Calculated properties

Within SevenNet-l3i5 (machine-learned potential), Ag2MnPbTe4 [I-42m, tetragonal] is found to have an elastic constant C44 of 9.69 GPa, a ν (Hill average) of 0.396, a longitudinal sound velocity v_l (polycrystalline) of 2.652 km/s, a v_t (polycrystal) of 1.100 km/s and an elastic-constant Debye temperature T_D of 113.7 K.
AlB2PAs2 [Imm2] was studied in r2SCAN, where its calculated band gap E_g equals 0.96 eV.
Within r2SCAN+rVV10, Sc5Co4Pd [P4/mmm, tetragonal] (remark: doubtful: the cells may be in different spin or electronic states, so their differences needn't come from the stated change) is found to have a volume per atom of 15.3 Å3/atom.
CsPbBr3 [I4/mcm, tetragonal] was studied in TPSS, where its calculated min. direct gap equals 2.071 eV.
Within r2SCAN, Mg3CuAg2 [P4/mmm, tetragonal] is found to have a formation energy from the elements of -0.15 eV atom⁻¹.
TlHF2 [R-3m, rhombohedral] was studied in r2SCAN, where its harmonic mean of the directional hole effective masses equals 3.219 m_e.
MgTiNi4 [F-43m, cubic] was studied in vdW-DF-C09, where its formation energy from the elements equals -0.31 eV atom⁻¹.
Within SevenNet-0+D3(BJ) (machine-learned potential), Ag2Zn2In2Se3S3 [P1, triclinic] is found to have a polycrystalline shear modulus in the Voigt-Reuss-Hill approximation of 12.58 GPa, a Young's modulus E in the Hill approximation of 35.09 GPa, a Γ-point frequency of the computational cell's topmost phonon branch of 302.3 cm^-1, a formation energy referenced to the Cm phases of AgZnInS3 and AgZnInSe3 of 3.367 meV atom⁻¹, a ν (Hill average) of 0.395 and a longitudinal sound velocity v_l (polycrystalline) of 3.735 km/s.
Within r2SCAN, Ag2PbGeCl6 [R3, rhombohedral] is found to have a lowest zone-center optical phonon frequency (negative if imaginary) of 29.11 cm^-1.
Within vdW-DF3-opt1, Pt [I4/mmm, tetragonal] is found to have a D(E) averaged from about 0.2 eV below to about 0.2 eV above E_F of 1.131 states/eV per atom and a mean magnitude of the group velocity on the Fermi surface of 6.516 10⁵ m/s.
LaCu2Sn3 [P6/mmm, hexagonal] (on the lattice of LaCu2Ga3) was studied in SG4, where its D(E) averaged from about 0.2 eV below to about 0.2 eV above E_F equals 0.276 states/eV per atom.
Within PET-OMat-S (machine-learned potential), TaNb3AsP3 [Cm, monoclinic] is found to have a volume per atom of 16.5 Å3/atom.
Within r2SCAN, Sb2SiO5 [Cmc21, orthorhombic] (remark: doubtful: it relaxed to a cell whose proportions differ from the given one's by over 8%) is found to have a harmonic mean of the directional hole effective masses of 2.870 m_e and a Γ-point frequency of the computational cell's topmost phonon branch of 1040 cm^-1.
Cs4Na4Po3Te [I4mm, tetragonal] was studied in HSE06, where its calculated band gap E_g equals 2.22 eV.
La2YFe3Si6 [C2/m, monoclinic] was studied in PBEsol, where its formation energy from the elements equals -0.70 eV atom⁻¹.
NiAu2Si [I4/mmm, tetragonal] was studied in PBEsol (remark: without LO-TO splitting), where its highest phonon wavenumber at q = 0 (without LO–TO splitting) equals 209 cm^-1.